First-principles data

Calculations on LiCuSe (Pnma) with HSE06 hybrid DFT yield a computed band gap of 1.7 eV.
Calculations on C13H16O3 (P21, No. 4) with r²SCAN+rVV10 yield a nearest neighbours (C–H) of 1.08 Å, a nearest neighbours (C–O) of 1.20 Å and a nearest neighbours (C–C) of 1.33 Å.
With r2SCAN meta-GGA, we obtain for Zr2Pd4ZnAl (P-3m1, No. 164) a unscreened plasma energy of free electrons of 4.49 eV, a least unscreened plasma energy over polarisations of 4.00 eV, a lowest plasmon of 13.07 eV, a sunlight absorbed by an opaque piece of 45 %, a daylight through a 10 nm film of 32 % and a width of hyperbolic range of 0.00 eV.
With r2SCAN meta-GGA, we obtain for Y(OH)Se (P21/m, No. 11) an elastic constant (C44) of 28.1 GPa, an elastic constant (C55) of 31.0 GPa, an elastic constant (C66) of 24.0 GPa, an elastic constant (C15) of 2.8 GPa, an elastic constant (C25) of 5.5 GPa and an elastic constant (C35) of -1.4 GPa.
With r²SCAN+rVV10, we obtain for C16H38Cl2CuN6O8 (P-1) an electrons per atom (filled shells, C 2p) of 2.9, a band centre from the valence band top (filled shells, C 2p) of -5.68 eV, an electrons per atom (filled shells, O 2p) of 4.6, a band centre from the valence band top (filled shells, O 2p) of -4.56 eV, an electrons per atom (filled shells, Cl 3p) of 1.4 and a band centre from the valence band top (filled shells, Cl 3p) of -9.21 eV.
Calculations on RbBiMgTe3 (P21/m, No. 11) with r²SCAN+rVV10 yield a formation energy of -0.8 eV/atom.
With HSE06 hybrid DFT, we obtain for K2CuBr2Cl (Cmcm, No. 63) a computed band gap of 3.3 eV.
Calculations on AgIr2O6 (P-31m, No. 162) with r2SCAN meta-GGA yield a net magnetic moment of 0.0 μB/atom.